diamond cubic Si [Fd-3m], pair made of substitutional Zn and interstitial C, total magnetization (μB): 0 for q = 0, 1 for q = -1, metastable minimum for q = 0; DD-r²SCAN (remark: the same atoms are lower as another defect; such barriers missed their lab check, and real ones can be far lower); classical capture barrier from the configuration-coordinate curves (electron capture at charge 0): 1.67 eV; Marcus capture barrier (electron capture at charge 0): 1.29 eV; Marcus capture barrier (hole capture at charge -1): 0.78 eV
a shorted capacitor of wurtzite GaN (0001) between NbO2-ended SrNbO3(001) electrodes, 8 cation planes thick, cubic perovskite SrNbO3 strained to fit the film, single domain; PBEsol on r²SCAN+rVV10 geometries (remark: the same calculation in r2SCAN+rVV10 missed its lab check; an interface reacted; sensitive to the k-mesh; includes any change in the interface's bonding); change in the electron barrier on polarization switching (pointing away from the electrode minus toward it): -0.20 eV
monoclinic HfO2 [P21/c], Y on Hf's site next to interstitial Li, charge -1, spin 1/2, about C1 symmetry, nucleus: O with 4 Hf at 2.11 to 2.25 Å, 2.14 Å from the atom with the most spin; r²SCAN on HSE06 geometries (remark: this charge is never the stable one; in a test radical the isotropic part was over 25% off the all-electron value); isotropic ¹⁷O hyperfine coupling a: -9.31 MHz; axial ¹⁷O hyperfine coupling b (A∥ = a + 2b): -6.91 MHz
a free-standing (112) film of 8 cation layers cut from tetragonal (P42/nmc) Hf0.5Zr0.5O2, indexed on a 3.6 × 3.6 × 5.2 Å cell, Hf and Zr in alternate planes, with 1 NH3 taken up on each face per 37 Å² cell; r²SCAN+rVV10 (remark: not checked against measurements; it may have no barrier to the lower form; sensitive to the arrangement of H; only metastable); effective coordination number in cation layer 1 (counted from the face with the higher vacuum level): 5.7; effective coordination number in cation layer 2 (counted from the face with the higher vacuum level): 6.1; effective coordination number in cation layer 3 (counted from the face with the higher vacuum level): 7.1; effective coordination number in cation layer 4 (counted from the face with the higher vacuum level): 6.3; effective coordination number in cation layer 5 (counted from the face with the higher vacuum level): 6.5; effective coordination number in cation layer 6 (counted from the face with the higher vacuum level): 6.5
zinc-blende CdTe [F-43m], F on Te's site, net spin 1 μB at charge 0 and 0 μB at charge -1; HISS (remark: one charge is never the lowest (negative U); it has rearranged away from the named sites; this method missed its lab check); transition level above valence band (0/-1): 1.19 eV; transition level below conduction band (0/-1): 0.65 eV
third intermediate in the aqueous cleavage of the Si-O bond of Si(OSiH3)2F-OSiH3 (a cluster model of SiO2) by acid hydrolysis with H3O⁺, 3 further explicit waters, etchant at 1 mol/L, associative path; at this point: adduct; ωB97M-V/SMD//B3LYP-D4; Si-O Wiberg bond order (bond to the leaving group): 0.33; intrinsic atomic orbital charge on the central Si: 1.94 e; intrinsic atomic orbital charge on the leaving O: -0.83 e
O-deficient orthorhombic Pca2_1 ZrO2 with uncompensated vacancies on 1.56% of the O sites, (111) film, biaxial strain of -2%, Zr32O63 cell, uniform switching where the spacer layers take over the polar role and vice versa; r2SCAN (remark: the same calculation in r2SCAN+rVV10 missed its lab check; real films switch at far lower fields); intrinsic coercive field from the path's steepest slope (forward): 7.7 MV/cm; intrinsic coercive field from the path's steepest slope (backward): 6.0 MV/cm
amorphous indium gallium zinc oxide with an atomic ratio of In:Ga:Zn = 1:2:1, O atom (bonded to 2 Ga and 1 Zn; 2.66 Å from the defect) at an O vacancy holding one H (charge -1; as H on metal; the missing O was bonded to 1 In and 2 Ga; nearest metals Ga at 1.9 Å, Ga at 1.9 Å, Zn at 3.0 Å, Ga at 3.1 Å and Ga at 3.2 Å); LAK on r²SCAN geometries (remark: such values missed their lab check; a learned potential made the glass; it may ionize in a larger cell; metals trap two of the electrons, and in HSE06 such forms are almost never as stable as charge +1; includes a lasting rearrangement of the glass; the sign means little, as η is near 1); quadrupole coupling C_Q of ¹⁷O: -4.94 MHz
Co-for-Al substitution at the CSL interface of NiAl(110) and WC-type TaN(0001) (Ta-terminated), interfacial solute density of one atom per 1.51 nm², 13:20 surface cells in coincidence at 16.1°, TaN side strained by 1.5% and -0.6%; r2SCAN (remark: not checked against measurements; an idealized interface, with no sites tried inside the TaN); segregation energy from a substitutional site in bulk NiAl (negative if bound) (most stable site): -0.82 eV
β-Si3N4(0001) surface bearing 6.0 OH and 6.0 NH per square nanometer, ordered monolayer of the silanetriol C11H24O3Si (O-H* + R-Si(OH)3 → O-Si(OH)2R* + H2O, R = undec-10-enyl), 4 molecules per square nanometre, with 2 in the computational cell; rev-vdW-DF2 (remark: not checked against measurements; the silanes aren't cross-linked; the uncoated surface has a lower, rebuilt form); reaction energy per molecule (from the uncoated surface and the gas, negative if favourable): -1.05 eV; reaction energy per area (from the uncoated surface and the gas, negative if favourable): -4.2 eV/nm²
zinc-blende GaAs [F-43m], Be on Ga's site next to a vacancy of As, charge -1, spin 1/2, about Cs symmetry, nucleus: As with 4 Ga at 2.45 to 2.49 Å, 2.49 Å from the atom with the most spin; PBEsol on HSE06 geometries (remark: this charge is never the stable one); quadrupole coupling eQVzz/h of ⁷⁵As: 25.0 MHz; net spin on the atom (in its Voronoi cell): 0.053 electrons
Cr at the Cu(111)/TiN(111) coincidence interface with Ti-terminated TiN, most energetically favourable site, 1 impurity atom per 0.66 nm², cell matching 4:3, misorientation 30°, strain on TiN -2.4%/-2.4%; r2SCAN (remark: an idealized interface, with no sites tried inside the TiN); shortest Cr-Cu distance from the solute: 2.47 Å; shortest Cr-Ti distance from the solute: 2.48 Å; Bader charge of the Cr solute: 0.41 e; Hirshfeld magnetic moment of the Cr solute: 3.20 μB; Voronoi volume of the Cr solute: 12.9 Å³
Sb at the Mo/α-Al2O3 coincidence phase boundary, (110) plane of Mo against the Al-terminated (0001) plane of α-Al2O3, interfacial solute density of one atom per 0.77 nm², 11:4 surface cells in coincidence at 7.1°, Al2O3 side strained by 2.4% and -3.9%; r2SCAN (remark: this method missed its lab check; an idealized interface, with no sites tried inside the Al2O3; the cell's two interfaces act on each other across the thin layer); Rice-Wang change in the work of separation per solute atom (negative if embrittling) (solute on the Mo fracture surface): -2.45 eV; change in the work of separation per area (solute on the Mo fracture surface): -0.51 J/m²
rutile SnO2 [P42/mnm], Ca on Sn's site, charge 0, spin 1, about C2v symmetry, nucleus: Sn with 6 O at 2.04 to 2.07 Å, 4.73 Å from the atom with the most spin, mean of 4 alike; r²SCAN on HSE06 geometries; net spin on the atom (in its Voronoi cell): 0.000 electrons
Pt in place of one Si atom 5.4 Å below the Si-terminated C49-TiSi2(021) surface, axes a < c < b; BEEF-vdW on rescaled rev-vdW-DF2 geometries (remark: the same calculation in rev-vdW-DF2 missed its lab check on pure metals; the real surface would probably be partly covered by its own adatoms); substitution energy (Pt taken from solid Pt, Si returned to solid Si): 0.47 eV
freestanding rutile-type GeO2 (P42/mnm) nanosheet with (110) faces and a thickness of 6 cation layers, La-doped on Ge sites in a 2×1 cell, 2 La and 1 O vacancy per 36 Å² cell, bare, dopants in the outermost cation layer; r²SCAN+rVV10 (remark: not checked against measurements; the k-mesh can miss a band edge); ionisation energy (face near the dopants): 4.64 eV; ionisation energy (far face): 8.19 eV; electron affinity (face near the dopants): 2.42 eV; electron affinity (far face): 5.97 eV; computed band gap (counting any surface states): 2.2 eV
θ-Al2O3, pair made of a Hf substitutional on Al and a Hf substitutional on Al, charge +1, spin 1/2, on the Al site with 6 O at a mean 1.93 Å and the Al site with 6 O at a mean 1.93 Å, about Cs symmetry, nucleus: Al with 6 O at 1.84 to 2.01 Å, 3.01 Å from the atom with the most spin, mean of 2 alike; r²SCAN on HSE06 geometries (remark: the isotropic part lacks core polarization); isotropic ²⁷Al hyperfine coupling a: 12.1 MHz; axial ²⁷Al hyperfine coupling b (A∥ = a + 2b): 0.51 MHz
free-standing 6-cation-layer film of hexagonal P-3m1 La2O3 with (0001) faces, Miller-indexed on a 3.9 × 3.9 × 6.1 Å cell, 2×2 surface supercell, no adsorbates, 1 Lu replacing La per 53 Å² cell in the outermost cation layer; r²SCAN+rVV10 (remark: not checked against measurements); mean change on doping in the bond vectors of cation layer 1 (counted from the face near the dopants): 0.26 Å; mean change on doping in the bond vectors of cation layer 2 (counted from the face near the dopants): 0.18 Å; mean change on doping in the bond vectors of cation layer 3 (counted from the face near the dopants): 0.06 Å; mean change on doping in the bond vectors of cation layer 4 (counted from the face near the dopants): 0.04 Å; mean change on doping in the bond vectors of cation layer 5 (counted from the face near the dopants): 0.02 Å; mean change on doping in the bond vectors of cation layer 6 (counted from the face near the dopants): 0.03 Å
H-passivated GaN(0001), except at the reaction site, reaction GeH4(g) + NH2* → NH(GeH3)* + H2(g) (exchange with a surface group; the two bonds swap partners) at a surface Ga atom, H on 3 of every 4 surface atoms, including a neighbouring Ga, 1.05 nm² slab cell; ωB97M-V//r²SCAN+rVV10 (remark: not checked against measurements; the surface rearranged as it relaxed); activation barrier (from an intermediate): 1.61 eV; transition-state energy (relative to the separated reactants): 0.17 eV; reverse barrier (from an intermediate): 1.33 eV
gaseous CoCp(CO)(NMe3), name: carbonyl(cyclopentadienyl)(trimethylamine)cobalt; G0W0@ωB97X-D3(BJ)//ωB97X-D3(BJ) (remark: not checked against measurements; a ground state's spin is unsure); binding energy of occupied level 31 (counted from the highest, with levels of like energy grouped): 23.5 eV; binding energy of occupied level 32 (counted from the highest, with levels of like energy grouped): 26.2 eV; binding energy of occupied level 33 (counted from the highest, with levels of like energy grouped): 29.3 eV; binding energy of occupied level 34 (counted from the highest, with levels of like energy grouped): 33.9 eV
bare Rh(111), Cl atom (in Cl3W; bonded to W) of the adsorbed product of the step WCl4* → WCl3* + Cl* (earlier: WCl5 dissociates at its bond to Cl), coverage 1.01 per nm²; r²SCAN on r²SCAN+rVV10 geometries (remark: the product may have lower forms); Bader charge of Cl (ground state): -0.52 e; Bader charge of Cl (with the core hole, counting its charge): 0.02 e; adsorbate's gain of Bader electrons with the core hole (which overstates the charge transfer): 0.89
V_O near the a-HfO2/a-SiO2 interface, model 2, z = 0.3 Å into amorphous HfO2, with z = 0 at interface 1; TASK (remark: one site in one model; shallow levels aren't counted; a lower structure may be missing); stable charge with the Fermi level at the VBM of amorphous HfO2: 2 e; stable charge with the Fermi level at the CBM of amorphous HfO2: 0.00 e
bare Ir(111), surface Ir atom (bonded to 9 Ir, and to 2 C of the adsorbate; 0.2 Å above the adsorbate-free surface's top heavy atom) beside intact adsorbed CoCp2, coverage 0.98 per nm²; r²SCAN+rVV10 (remark: partly dissociated, with a bond stretched by over 18%; may be in another magnetic state); shortest bond length Ir-Ir: 2.69 Å; longest bond length Ir-Ir: 2.85 Å; bond length Ir-C (to the adsorbate): 2.19 Å
slab model of the orthorhombic Pca21 ZrO2 (101) surface (free-standing, 8 cation layers), polar axis: c, substitution: O → 2 F, substitutions per face per cell: 1, cell area: 37 Å², face labels: by as-cut polarization; r²SCAN on r²SCAN+rVV10 geometries (remark: not checked against measurements; the film left that phase as it relaxed, and what it became depends on the search; the bare film is only metastable); energy change from the bare film (per O replaced by 2 F, taking up HF and giving off H2O, negative if favorable): -3.686 eV